Calculated properties

Task: estimate the rev-vdW-DF2 result for BMe3 adsorbed on bare W(110) (undissociated, 0.88 molecules/nm²).
Answer: shortest adsorbate–surface B–W distance 2.46 Å